Computed values

With r2SCAN meta-GGA, we obtain for the cesium beryllium antimonide CsBeSb (space group P6<sub>3</sub>/mmc) a density of 4.53 g/cm³ and a cohesive energy of 2.67 eV/atom. Experiment gives Na0.5Bi0.5TiO3 (alloy, rhombohedral perovskite, R3c) a density of 6.01 g/cm³ (ceramic, X-ray density, powder XRD Rietveld). Calculations on the sodium bismuth titanium oxide NaBiTi<sub>2</sub>O<sub>6</sub> (space group Pmc2<sub>1</sub>) with r2SCAN meta-GGA yield a density of 6.07 g/cm³, an energy above competing phases of 0 meV/atom and a cohesive energy of 5.63 eV/atom. With r²SCAN+rVV10, we obtain for the cesium copper sulfide CsCu<sub>3</sub>S<sub>2</sub> (space group P-3m1) a density of 4.09 g/cm³, an energy above competing phases of 15 meV/atom and a cohesive energy of 3.81 eV/atom. Calculations on WO<sub>2</sub>F<sub>2</sub> (space group Fmm2) with r2SCAN meta-GGA yield a density of 6.45 g/cm³ and a cohesive energy of 5.70 eV/atom. With r2SCAN meta-GGA, we obtain for KTP-type NaTiO(AsO<sub>4</sub>) a density of 3.40 g/cm³, an energy above competing phases of 31 meV/atom and a cohesive energy of 5.14 eV/atom. With r2SCAN meta-GGA, we obtain for Th<sub>2</sub>RhAu intermetallic (space group Amm2) a density of 12.70 g/cm³, a cohesive energy of 6.00 eV/atom and a states at Fermi level of 0.697 per eV per atom. Calculations on the cesium mercury telluride Cs<sub>2</sub>HgTe<sub>2</sub> (space group I4/mmm) with r2SCAN meta-GGA yield a density of 4.17 g/cm³ and a cohesive energy of 2.20 eV/atom. Calculations on the potassium magnesium chloride K<sub>2</sub>MgCl<sub>4</sub> (space group P2<sub>1</sub>) with r2SCAN meta-GGA yield a density of 1.92 g/cm³ and an energy above competing phases of 36 meV/atom. Experiment gives PtGeSe (Pca21) a density of 10.57 g/cm³ (X-ray density). Calculations on PtGeSe (space group Pmn2<sub>1</sub>) with r2SCAN meta-GGA yield a density of 10.00 g/cm³, an energy above competing phases of 35 meV/atom, a cohesive energy of 4.61 eV/atom and a states at Fermi level of 0.05 per eV per atom. Calculations on LaRuCN (space group Pmmm) with r²SCAN+rVV10 yield a density of 7.69 g/cm³, a cohesive energy of 6.21 eV/atom and a states at Fermi level of 0.421 per eV per atom. With r²SCAN+rVV10, we obtain for NaAl2Se3I (space group Cm) a density of 3.57 g/cm³, an energy above competing phases of 71 meV/atom and a cohesive energy of 3.65 eV/atom. Calculations on ordered Na<sub>0.5</sub>Li<sub>0.5</sub>Bi (space group Fm-3m) with r²SCAN+rVV10 yield a density of 7.39 g/cm³, an energy above competing phases of 75 meV/atom, a cohesive energy of 2.29 eV/atom and a states at Fermi level of 0.35 per eV per atom. Calculations on Li<sub>2</sub>NiIn intermetallic (space group F-43m) with r2SCAN meta-GGA yield a density of 5.32 g/cm³, an energy above competing phases of 65 meV/atom, a cohesive energy of 2.75 eV/atom and a states at Fermi level of 0.45 per eV per atom. Experiment gives InCl (Cmcm) a density of 4.18 g/cm³ (red form). With rev-vdW-DF2, we obtain for the indium chloride InCl (space group Cmcm) a density of 4.27 g/cm³ and an energy above competing phases of -22 meV/atom. Calculations on LaMgSiB3 (space group P4/mmm) with r2SCAN meta-GGA yield a density of 4.18 g/cm³, an energy above competing phases of 23 meV/atom, a cohesive energy of 5.38 eV/atom and a states at Fermi level of 0.19 per eV per atom. When BiSBr (Pnma) is measured, the density is 6.83 g/cm³ (298 K, X-ray). With r²SCAN+rVV10, we obtain for BiSBr (space group C2/m) a density of 6.34 g/cm³, an energy above competing phases of 30 meV/atom and a cohesive energy of 2.99 eV/atom.